Simulation summary

Calculations on Ba24Ge7O40P in I-4m2 with r²SCANh yield a net magnetic moment of 0.00 μB per atom. Calculations on CsWN2 in Fd-3m with r2SCAN yield a bulk modulus of 124 GPa. With r2SCAN, we obtain for the (001) surface of CaLaGe2 in Amm2 (remark: on the La side of (001), next to Ge and La) a barrier to splitting gaseous N2 in r2SCAN of 0.65 eV, a barrier to splitting adsorbed N2 in r2SCAN of 1.55 eV and a transition-state energy for splitting N2 in r2SCAN of 0.649 eV. With HSE06, we obtain for VBi7Sb24Se48 in Cm a calculated band gap of 0.89 eV. Calculations on a (3 1 1) slab of AlAgMg2 in Cmcm with r2SCAN yield a surface energy of 0.87 J/m². Calculations on the (101) surface of Ir3Ge in I4/mcm with r2SCAN yield a work function of 4.98 eV. Calculations on SnY2Te in I4_1/amd with r²SCAN+rVV10 yield a calculated band gap of 0.00 eV. With the study of adsorption in HSE06 (starting from r²SCAN's structures), we obtain for a (10-10) slab of wurtzite MgSe an adsorption energy of H by HSE06 of 1.86 eV.